Calculated properties

Formula & System & Method & Ionization energy [eV] \\
\hline
hexagonal CdH$_{2}$O$_{2}$ & isolated sheet, 1 layer & HSE06@PBE & 5.7 \\